Simulation summary

PBEsol (partly with r²SCAN force constants) + T-matrix and Boltzmann transport gives Cl substituting for O in corundum-type Ga2O3 (charge +1, no free-carrier scattering, 1e20 defects/cm³) (remark: the same calculation in r2SCAN missed its lab check on dopants that give free carriers; the defect's scattering is probably a little low) an average phonon-defect scattering rate at 1.5 THz due to force-constant changes only of 1.1 ns⁻¹, an average phonon-defect scattering rate at 2 THz due to force-constant changes only of 3.9 ns⁻¹, an average phonon-defect scattering rate at 3 THz due to force-constant changes only of 60 ns⁻¹, an average phonon-defect scattering rate at 4 THz due to force-constant changes only of 72 ns⁻¹, an average phonon-defect scattering rate at 6 THz due to force-constant changes only of 64 ns⁻¹ and an average phonon-defect scattering rate at 8 THz due to force-constant changes only of 120 ns⁻¹. r²SCAN + T-matrix and Boltzmann transport predicts that Y substituting for Zn in rhombohedral ZnInGaO4 (R3m, no. 160) (ordered model, charge +1, no free-carrier scattering, 1e20 defects/cm³) (remark: this method missed its lab check on dopants that give free carriers; the defect's scattering is probably a little low; the real, disordered material conducts heat much less well) has an average phonon-defect scattering rate at 0.5 THz due to force-constant changes only of 0.059 ns⁻¹, an average phonon-defect scattering rate at 1 THz due to force-constant changes only of 0.94 ns⁻¹ and an average phonon-defect scattering rate at 1.5 THz due to force-constant changes only of 8.0 ns⁻¹. HSE06 (partly with r²SCAN force constants) + T-matrix and Boltzmann transport predicts that K on In's site in zinc-blende InP (F-43m) (charge -2, K relaxed off the site, no free-carrier scattering, 1e20 defects/cm³) (remark: the same calculation in r2SCAN missed its lab check on dopants that give free carriers; the defect's scattering is probably a little low) has an average phonon-defect scattering rate at 0.5 THz due to force-constant changes only of 0.24 ns⁻¹, an average phonon-defect scattering rate at 1 THz due to force-constant changes only of 22 ns⁻¹, an average phonon-defect scattering rate at 1.5 THz due to force-constant changes only of 99 ns⁻¹, an average phonon-defect scattering rate at 2 THz due to force-constant changes only of 78 ns⁻¹ and an average phonon-defect scattering rate at 3 THz due to force-constant changes only of 58 ns⁻¹. r²SCAN + T-matrix and Boltzmann transport predicts that Mn substituting for C in 4H-SiC (P63mc, no. 186) (4H polytype, quasi-cubic (k) C site, charge +1, 2 unpaired electrons, Mn relaxed off the site, like an interstitial beside a vacancy, no free-carrier scattering, 1e20 defects/cm³) (remark: this method missed its lab check on dopants that give free carriers; the defect's scattering is probably a little low; leaves out scattering by the defect's spin or reorientation) has an average phonon-defect scattering rate at 2 THz due to force-constant changes only of 0.32 ns⁻¹, an average phonon-defect scattering rate at 3 THz due to force-constant changes only of 1.8 ns⁻¹, an average phonon-defect scattering rate at 4 THz due to force-constant changes only of 6.6 ns⁻¹, an average phonon-defect scattering rate at 6 THz due to force-constant changes only of 72 ns⁻¹, an average phonon-defect scattering rate at 8 THz due to force-constant changes only of 220 ns⁻¹ and an average phonon-defect scattering rate at 12 THz due to force-constant changes only of 150 ns⁻¹. HSE06 (partly with r²SCAN force constants) + T-matrix and Boltzmann transport gives F substituting for Se in zincblende ZnSe (charge +1, F relaxed off the site, no free-carrier scattering, 1e20 defects/cm³) (remark: the same calculation in r2SCAN missed its lab check on dopants that give free carriers; the defect's scattering is probably a little low) an average phonon-defect scattering rate at 0.5 THz due to force-constant changes only of 0.53 ns⁻¹, an average phonon-defect scattering rate at 1 THz due to force-constant changes only of 38 ns⁻¹, an average phonon-defect scattering rate at 1.5 THz due to force-constant changes only of 81 ns⁻¹, an average phonon-defect scattering rate at 2 THz due to force-constant changes only of 58 ns⁻¹ and an average phonon-defect scattering rate at 3 THz due to force-constant changes only of 66 ns⁻¹.